{"compound": "iron orthoniobate (FeNbO4)", "space_group": "I4_1md", "method": "r2SCAN+U", "weak ferromagnetic magnetization μ_0M [mT]": 0}